Simulation summary

We ran r²SCAN+rVV10 on SiMe3Cl adsorbed on hydroxylated monoclinic HfO2(001), with 7.6 bridging OH per nm² (coverage 0.95 per nm², intact) (remark: at best metastable, as a reacted form is lower in r2SCAN+rVV10) and found that its length of the shortest adsorbate-to-surface Cl-Hf bond is 3.17 Å, its shortest O-H···Cl hydrogen bond length, from surface H to acceptor Cl is 2.50 Å and its largest adsorption-induced change in Si-Cl bond length is 0.044 Å.